Simulation summary

YHf2N3 (P-3m1); RPA@r²SCAN; formation energy -1.85 eV per atom
monoclinic Hf$_2$SSe$_5$Zr (Cm); PET-MAD-S 1.6 (machine-learned potential); transverse speed of sound in a polycrystal 2.211 km/s; elastic Debye temperature 249.0 K